Q: What does transition-state theory on optB88-vdW//r2SCAN+rVV10 give for the reaction [C2H3O2]* + Ru(tmm)(CO)3 → [C2H3O2]Ru(tmm)(CO)2* + CO (Ru(tmm)(CO)3 = tricarbonyl(trimethylenemethane)ruthenium) at a full inhibitor layer of acetic acid (bound by AcOH + OH* → C2H3O2* + H2O; 3.4 per nm²) on model native oxide of W: a-WO3, 4.1 OH nm⁻² (1.46 nm² cell, gas at 10 Pa) (remark: not checked against measurements; an unconfirmed saddle; one patch of a glass that a learned potential made; with estimated vibrations)?
A: The log10 of the net rate per site in s⁻¹, ignoring competing reactions (150 °C) is -13.4, the log10 of the net rate per site in s⁻¹, ignoring competing reactions (250 °C) is -10.9 and the log10 of the net rate per site in s⁻¹, ignoring competing reactions (350 °C) is -9.3.

Q: What does r2SCAN give for a Ga atom (neighbours O at 1.92, 1.93, 1.94, 1.96 and 2.01 Å; nearest metal Ga at 2.92 Å; 5.17 Å from the defect) at an O vacancy (charge +1; the missing O was bonded to 3 Ga; nearest metals Ga at 1.9 Å, Ga at 2.4 Å, Ga at 3.0 Å, Ga at 3.2 Å and Ga at 3.7 Å) in amorphous Ga2O3 (remark: not checked against measurements; a learned potential made the glass; this method's Ga and In couplings were 30 to 70% too small in two measured radicals; the isotropic part lacks core polarization; this form is never the stable one in HSE06)?
A: The isotropic ⁶⁹Ga hyperfine coupling is 88.2 MHz, the principal ⁶⁹Ga hyperfine value (smallest in size) is 85.4 MHz, the principal ⁶⁹Ga hyperfine value (middle in size) is 86.0 MHz and the principal ⁶⁹Ga hyperfine value (largest in size) is 93.4 MHz.

Q: What does PBE0-D3(BJ)/SMD//B3LYP-D4 give for the Si–N bond-breaking reaction of Si(NH2)2(OH)-NHSiH3 (a cluster representing silicon nitride) with HF and HCl in water (3 further explicit waters, etchant at 1 mol/L, its parts already together, an alternative to the lowest path found, associative path) (remark: this method missed its lab check; the vibrations don't confirm a saddle; ωB97M-V's Si-N barriers are far below those from measured etch rates)?
A: The Gibbs energy barrier at 25 °C (largest rise from the reactants or any minimum reached first) is 43.0 kJ/mol.

Task: estimate the r2SCAN+rVV10 result for a shorted capacitor of polar (Pca21) Hf0.5Zr0.5O2 (001) between Mo(110) electrodes (8 cation planes thick, ordered alloy, bcc Mo strained to fit the film, abrupt single-domain model, polarization counted from cubic fluorite, with 1 O removed for each outermost cation at its top interface, polarized away from the top interface, planes counted from the interface that the polarization points away from) (remark: not checked against measurements).
Answer: out-of-plane polar cation-anion offset in cation plane 2 0.29 Å, out-of-plane polar cation-anion offset in cation plane 3 0.30 Å, out-of-plane polar cation-anion offset in cation plane 4 0.30 Å, out-of-plane polar cation-anion offset in cation plane 5 0.30 Å, out-of-plane polar cation-anion offset in cation plane 6 0.30 Å and out-of-plane polar cation-anion offset in cation plane 7 0.30 Å

Q: What does PBEsol (partly with r2SCAN force constants) + T-matrix and Boltzmann transport give for a P-on-O substitution in wurtzite BeO (P6_3mc) (charge -1, no free-carrier scattering, 1e20 defects/cm³, averaged over directions) (remark: the same calculation in r2SCAN missed its lab check on dopants that give free carriers; the defect's scattering is probably a little low; the change in the bonds probably reaches beyond the atoms calculated)?
A: The lattice thermal conductivity at 300 K (free paths limited by boundaries to 20 nm) is 41.9 W/(m K), the lattice thermal conductivity at 300 K (free paths limited by boundaries to 100 nm) is 86.5 W/(m K) and the lattice thermal conductivity at 300 K (free paths limited by boundaries to 1000 nm) is 138 W/(m K).

Q: What does r2SCAN give for Cu substituting for Al at the Σ3 (111)[1-10] symmetric tilt grain boundary in IrAl with the CsCl structure (one solute atom per 0.62 nm²) (remark: not checked against measurements; the fracture surfaces are metastable)?
A: The Rice-Wang change in the work of separation per solute atom (negative if embrittling) (solute left where the cleavage finds it) is 0.34 eV, the change in the work of separation per area (solute left where the cleavage finds it) is 0.09 J/m² and the free-surface segregation energy from a substitutional site in bulk IrAl (negative if bound) (solute left where the cleavage finds it) is 1.10 eV.

Task: estimate the DD-PBE0 on HSE06 geometries result for the F–C complex (F_{i}–C_{O}) in monoclinic HfO2 (charge 0, spin 1/2, on the O site with 3 Hf at a mean 2.08 Å, about C1 symmetry, nucleus: O with 4 Hf at 2.10 to 2.26 Å, 2.72 Å from the atom with the most spin) (remark: a lower, rearranged state exists).
Answer: isotropic ¹⁷O hyperfine coupling a -16.4 MHz, axial ¹⁷O hyperfine coupling b (A∥ = a + 2b) -3.47 MHz, quadrupole coupling eQVzz/h of ¹⁷O -1.11 MHz and net spin on the atom (in its Voronoi cell) 0.026 electrons

Task: estimate the LAK on r2SCAN geometries result for a Zn atom (bonded to 4 O; 2.25 Å from the defect) at an O vacancy holding one H (charge -1; as H on metal; the missing O was bonded to 3 In and 1 Ga; nearest metals Ga at 1.6 Å, In at 2.2 Å, In at 2.4 Å, In at 2.5 Å and Ga at 3.4 Å) in amorphous 2:1:2 indium-gallium-zinc oxide (remark: such values missed their lab check; a learned potential made the glass; the structure isn't a minimum in HSE06; it may ionize in a larger cell; metals trap two of the electrons, and in HSE06 such forms are almost never as stable as charge +1).
Answer: quadrupole coupling C_Q of ⁶⁷Zn 29.7 MHz

Task: estimate the B3LYP-D4/C-PCM result for the second transition state of Si-Ge bond breaking during aqueous etching of SiGe with HF (modeled by the Si(GeH3)2(OH)-GeH3 cluster) (3 further explicit waters, etchant at 1 mol/L, associative path; at this point: Si-Ge breaks).
Answer: Si-Ge distance (bond to the leaving group) 3.559 Å and magnitude of the imaginary frequency 44 cm-1

Task: estimate the HSE06 on r2SCAN geometries result for an In atom (neighbours O at 2.12, 2.12, 2.15, 2.18 and 2.20 Å; nearest metal Ga at 2.97 Å; 3.4 Å from the defect) at an O vacancy holding two H (charge +1; as two H on metals; the missing O was bonded to 1 In, 1 Ga and 2 Zn; nearest metals Ga at 1.7 Å, Zn at 1.9 Å, Zn at 2.3 Å, In at 2.8 Å and Zn at 3.5 Å) in amorphous 1:3:2 indium-gallium-zinc oxide (remark: a learned potential made the glass; this form is never the stable one in HSE06).
Answer: net s spin on the atom (in its PAW sphere) 0.000 electrons, net p spin on the atom (in its PAW sphere) 0.001 electrons and net d spin on the atom (in its PAW sphere) 0.001 electrons

Q: What does rev-vdW-DF2 give for NO* → N* + O* on Co(0001) (remark: this method missed its lab check)?
A: The activation barrier from the adsorbed reactant is 0.97 eV.

Task: estimate the r2SCAN + spin-orbit coupling + Boltzmann transport result for SrAg5 (P6/mmm) (remark: the same calculation in r2SCAN missed its lab check).
Answer: electron mean free path at 295 K, as ρλ over the phonon-limited resistivity (along a) 14.7 nm, electron mean free path at 295 K, as ρλ over the phonon-limited resistivity (along c) 17.4 nm, current-weighted electron mean free path at 295 K (along a) 16.3 nm and current-weighted electron mean free path at 295 K (along c) 17.4 nm

Q: What does r2SCAN give for Mg on Si's site next to interstitial H in alpha-quartz SiO2 (P3221) (net spin 1 μB at charge 0 and 0 μB at charge -1)?
A: The mass-weighted displacement ΔQ between the charge states (0/-1) is 3.27 amu^½ Å and the largest displacement of an atom between the charge states (0/-1) is 0.57 Å.

Task: estimate the ωB97M-V/SMD//B3LYP-D4 result for H3PO4 attack on a Ga(OH)2(H2O)-AsH2 cluster representing GaAs with Ga–As bond rupture in aqueous medium (6 further explicit waters, etchant at 1 mol/L, a path on which the metal first binds the new group) (remark: this method missed its lab check; includes the metal's uptake of water; the metal may hold too few waters).
Answer: electronic energy of the reactant complex relative to the separated reactants -102.6 kJ/mol, electronic energy of the first transition state relative to the separated reactants (Ga-O forms) -73.2 kJ/mol, electronic energy of the first intermediate relative to the separated reactants (with the bond whole and a new group other than water on the metal) -120.4 kJ/mol, electronic energy of the second transition state relative to the separated reactants (H transfer) -31.9 kJ/mol and electronic energy of the second intermediate relative to the separated reactants (with the bond whole and a new group other than water on the metal) -81.9 kJ/mol

Q: What does optB88-vdW//rev-vdW-DF2 give for the reaction RhO(EtCp)* → RhO* + (EtCp)* on Rh(111) (remark: the same calculation in rev-vdW-DF2 missed its lab check; DFT didn't follow the whole path)?
A: The activation barrier from the adsorbed reactant is 0.94 eV.

Q: What does DD-PBE0 give for the F_O defect in a-In-Ga-O (In/Ga = 1/2) (at an O site originally bonded to Ga at 1.79 Å, Ga at 1.83 Å, Fermi level at the conduction band minimum, against ½F2 and ½O2) (remark: a learned potential made the glass; not checked against measurements; one site in one model)?
A: The formation energy (charge +1) is -0.08 eV and the formation energy (charge -1) is -0.96 eV.